DFT-LDA run on cubic Ba2ZrNbO6 (barium zirconium niobium oxide) (space group Fm-3m), Sb replacing Nb, 1 in 4 (remark: doubtful: it includes the strain energy of another functional's geometry) finished: substitutional energy = 4.97 eV
DFT (PBEsol) run on trigonal CSi3 (space group P3m1), B replacing Si (next to 1 C), 1 in 27 finished: substitutional energy = -1.07 eV
DFT-LDA run on monoclinic ordered Sn0.125Si0.375Ge0.5 (space group Cm), Al replacing Si (site 1 of 3), 1 in 12 (remark: doubtful: it includes the strain energy of another functional's geometry) finished: substitutional energy = 0.22 eV
DFT (PBEsol) run on monoclinic Sc5AlN6 (scandium aluminum nitride) (space group P2/m), C replacing N (site 2 of 4), 1 in 12 finished: substitutional energy = 4.19 eV
SevenNet-0 (machine-learned potential) run on orthorhombic Ga2AlAs3 (gallium aluminum arsenide) (space group Imm2), Si replacing Ga, 1 in 10 finished: substitutional energy = 0.69 eV
PET-MAD-S 1.6 (machine-learned potential) run on rock-salt InN (space group Fm-3m), W replacing In, 1 in 16 finished: substitutional energy = 0.40 eV
DFT (r2SCAN) run on rhombohedral ordered AlAs0.5Sb0.5 (space group R3m), Sn replacing Sb, 1 in 7 finished: substitutional energy = 1.42 eV
PET-MAD-S 1.6 (machine-learned potential) run on rhombohedral CNNbTa (space group R3m), B replacing C, 1 in 7 finished: substitutional energy = 0.00 eV
DFT (PBEsol) run on rhombohedral ZnNi3O4 (zinc nickel oxide) (space group R-3m), Ga replacing Ni, 1 in 12 finished: substitutional energy = -1.48 eV
optB88-vdW run on monoclinic In5GaAlN7 (indium gallium aluminum nitride) (space group Cm), Si replacing N (site 2 of 7), 1 in 21 (remark: doubtful: it includes the strain energy of another functional's geometry) finished: substitutional energy = 3.61 eV
vdW-DF run on SrGaAl2As (space group P3m1), Si substituting for Ga, 1 in 6 (remark: doubtful: it includes the strain energy of another functional's geometry) finished: substitutional energy = -0.15 eV
DFT (r2SCAN) run on HfZrTiN3 (space group C2), O substituting for N (site 2 of 3), 1 in 15 finished: substitutional energy = -1.59 eV
PET-OMat-S (machine-learned potential) run on tetragonal Al3PSb2 (space group I-4m2), Se replacing P, 1 in 5 finished: substitutional energy = -0.11 eV
rev-vdW-DF2 run on rhombohedral BiSbSeTe2 (space group R3m), Zn replacing Sb, 1 in 7 (remark: doubtful) finished: substitutional energy = 0.36 eV
DFT (PBE) run on B27 SiTi, Hf replacing Ti, 1 in 16 finished: substitutional energy = 0.08 eV
DFT (PBEsol) run on PbMgSSe (space group R3m), Au substituting for Pb, 1 in 7 finished: substitutional energy = 1.92 eV
PBE+D3(BJ) run on SnPt3S6Se2 (space group P3m1), Cl substituting for Se (site 2 of 2), 1 in 6 finished: substitutional energy = 0.59 eV
DFT (r2SCAN) run on 15R-CSi, P replacing C (site 1 of 5), 1 in 20 (remark: doubtful: it includes the strain energy of another functional's geometry) finished: substitutional energy = 2.96 eV
DFT (r2SCAN) run on hexagonal LaVGe3 (lanthanum vanadium germanide) (space group P63/mmc), K replacing La, 1 in 6 finished: substitutional energy = 2.65 eV
LAK run on AlCTi2 MAX phase (space group P63/mmc), Ta replacing Ti, 1 in 16 (remark: doubtful: it includes the strain energy of another functional's geometry) finished: substitutional energy = 0.06 eV
SevenNet-0 (machine-learned potential) run on Mg2AlN2I (space group I-4m2), Co substituting for Mg (4-fold site), 1 in 10 finished: substitutional energy = 2.33 eV
PET-OMat-S (machine-learned potential) run on orthorhombic ZrTe5 (zirconium telluride) (space group Cmcm), Mo replacing Zr, 1 in 6 (remark: doubtful: it includes the strain energy of another functional's geometry) finished: substitutional energy = 2.94 eV
PET-MAD-S 1.6 (machine-learned potential) run on rhombohedral BiSSbTe2 (space group R3m), Cd replacing Sb, 1 in 7 (remark: doubtful: it includes the strain energy of another functional's geometry) finished: substitutional energy = -0.79 eV
DFT (PBE) run on Heusler LiAg2Sn (space group Fm-3m), Cd substituting for Ag, 1 in 16 finished: substitutional energy = 0.27 eV
MACE-MPA-0 (machine-learned potential) run on HfSeTe, P substituting for Se in a sheet, 1 in 12 finished: substitutional energy = 1.23 eV
PET-OMat-S (machine-learned potential) run on cubic SmAgCu4 intermetallic (space group F-43m), Pb replacing Ag, 1 in 4 (remark: not the ground state) finished: substitutional energy = -0.07 eV
SevenNet-0 (machine-learned potential) run on Sc4GeTe7 (space group P-3m1), Sb substituting for Te (site 4 of 4), 1 in 21 (remark: doubtful: it includes the strain energy of another functional's geometry) finished: substitutional energy = 0.92 eV
PET-OMat-S (machine-learned potential) run on Mg3ZnO4 (space group Cmmm), Al substituting for Zn, 1 in 4 finished: substitutional energy = -0.89 eV
r2SCAN+rVV10 run on WSeTe (space group P63mc), Mo substituting for W, under -1.5% of biaxial strain in the (0001) plane, 1 in 8 (remark: doubtful: it includes the strain energy of another functional's geometry) finished: substitutional energy = -0.57 eV
SevenNet-l3i5 (machine-learned potential) run on trigonal AsIn2N (space group P3m1), S replacing N, 1 in 9 finished: substitutional energy = -2.05 eV
DFT (r2SCAN) run on trigonal BGe2Ta (space group P3m1), P replacing Ge (7-fold site), 1 in 18 finished: substitutional energy = -0.05 eV
DFT (PBE) run on orthorhombic CsCaCl3 (cesium calcium chloride) (space group Cmmm), Bi replacing Ca, under -1.5% of biaxial strain in the (110) plane (on the ordered crystal's own axes), 1 in 6 finished: substitutional energy = 6.04 eV